Simulation summary

Task: estimate the DFT (PBE) result for hexagonal CeB2 in P6/mmm.
Answer: ρ_calc 7.26 g/cm^3, energy relative to the most stable decomposition products 31 meV per atom, atomisation energy per atom 6.12 eV per atom and N(EF) 0.72 per eV per atom

Q: What does r2SCAN meta-GGA give for Zr3Ni4Sb2As2 in I-42m?
A: The ρ_calc is 7.25 g/cm^3, the energy relative to the most stable decomposition products is 66 meV per atom and the atomisation energy per atom is 4.97 eV per atom.

Task: estimate the r2SCAN+rVV10 result for RbPdAuS2 in C2/m.
Answer: ρ_calc 6.12 g/cm^3, energy relative to the most stable decomposition products -9 meV per atom and atomisation energy per atom 3.76 eV per atom

Task: estimate the r2SCAN meta-GGA result for trigonal CaGdCu2Ge2 in P-3m1.
Answer: ρ_calc 6.45 g/cm^3, atomisation energy per atom 4.22 eV per atom and N(EF) 0.363 per eV per atom

Q: What does r2SCAN meta-GGA give for cubic AlP in I-43d?
A: The ρ_calc is 2.43 g/cm^3, the energy relative to the most stable decomposition products is 248 meV per atom and the atomisation energy per atom is 3.99 eV per atom.
As measured, AlP (F-43m) has a cohesive energy of 198 kcal/mol. As measured, AlP (zincblende, F-43m) has a density of 2.42 g/cm³ (298 K).

Q: What does r2SCAN meta-GGA give for MgS in Pm-3n?
A: The ρ_calc is 1.68 g/cm^3 and the atomisation energy per atom is 3.88 eV per atom.
When MgS (Fm-3m) is measured, the cohesive energy is 4 eV per atom (from formation heats). When MgS (NaCl type, Fm-3m) is measured, the density is 2.66 g/cm³.

Q: What does DFT-LDA give for orthorhombic Cs2VO2(AsO4) in Pmc21?
A: The ρ_calc is 4.58 g/cm^3.

Task: estimate the r2SCAN meta-GGA result for hexagonal Ti2TaC2 in P63/mmc.
Answer: ρ_calc 8.07 g/cm^3, atomisation energy per atom 7.29 eV per atom and N(EF) 0.34 per eV per atom

Task: estimate the r2SCAN meta-GGA result for hexagonal CsNdZnO3 in P63/mmc.
Answer: ρ_calc 5.72 g/cm^3

Task: estimate the r2SCAN+U+rVV10 result for monoclinic FeF2 in C2/m.
Answer: ρ_calc 4.34 g/cm^3
Experimentally, FeF2 (rutile, P42/mnm) has a density of 4.28 g/cm³.

Task: estimate the r2SCAN+rVV10 result for Bi2GaTe3Cl3 in R-3 (no spin).
Answer: ρ_calc 5.94 g/cm^3 and atomisation energy per atom 2.88 eV per atom

Task: estimate the r2SCAN meta-GGA result for rhombohedral HoMgCu3Ag in R3m (spin polarization neglected).
Answer: ρ_calc 8.25 g/cm^3 and N(EF) 0.421 per eV per atom